Within PET-OMat-S (machine-learned potential), monoclinic Zn5Mn2 in C2/c (remark: not the ground state) is found to have a volume of 14.2 Å³/atom.

monoclinic ordered Zn2.5Cd0.5BeS2Te2 in Cm was studied in DFT-r2SCAN, where its volume equals 23.2 Å³/atom.

monoclinic Cu2LiNa2FrP2 in C2/m was studied in DFT-r2SCAN, where its volume equals 24.4 Å³/atom.

orthorhombic BiSc5 in Cmmm was studied in DFT-PBEsol, where its volume equals 23.2 Å³/atom.